First-principles data

HSE06 predicts that missing O atom with N added, near the boundary of amorphous Al₂O₃ on amorphous InGaZn₄O₇ (within non-crystalline Al₂O₃, 0.2 Å from interface no. 1) (remark: one site in one model; the glass itself may hold the carrier; includes a wider rearrangement of the stack; this method missed its lab check) has a +3/+2 trap level above the valence band edge of amorphous InGaZn₄O₇ of 0.67 eV. scalar-relativistic r²SCAN predicts that a free pair of neutral tin and iridium atoms (energies in the center-of-mass system, collision at zero impact parameter, lowest state found) (remark: not checked against measurements) has a distance of closest approach at 1000 eV of 0.752 Å and a distance of closest approach at 3000 eV of 0.555 Å.